HSE06 with spin–orbit coupling gives holes in CaMg2WN4 (Pmn21) an absolute Seebeck coefficient S(T = 600 K) at doping level N = 1e+18 cm⁻³ of 827 μV/K, an absolute Seebeck coefficient S(T = 600 K) at doping level N = 1e+19 cm⁻³ of 628 μV/K, an absolute Seebeck coefficient S(T = 600 K) at doping level N = 1e+20 cm⁻³ of 431 μV/K and an absolute Seebeck coefficient S(T = 600 K) at doping level N = 1e+21 cm⁻³ of 238 μV/K.
r2SCAN with spin–orbit coupling gives electron transport in NaNbSe$_2$ (P6$_3$/mmc) (remark: The undoped crystal's own electrons and holes change the coefficient by 10 μV/K or more up to 10¹⁸ per cm³ at 600 K and up to 10¹⁹ at 900 K, and the second set's often at heavier doping and lower temperature too. Those values hang on the gap, and on giving electrons and holes the same relaxation time. r2SCAN usually makes a gap too narrow. HSE06 gives these bands a gap of 0.97 eV) an absolute Seebeck coefficient S(T = 600 K) at doping level N = 1e+18 cm⁻³ of -664 μV/K, an absolute Seebeck coefficient S(T = 600 K) at doping level N = 1e+19 cm⁻³ of -491 μV/K, an absolute Seebeck coefficient S(T = 600 K) at doping level N = 1e+20 cm⁻³ of -296 μV/K and an absolute Seebeck coefficient S(T = 600 K) at doping level N = 1e+21 cm⁻³ of -120 μV/K.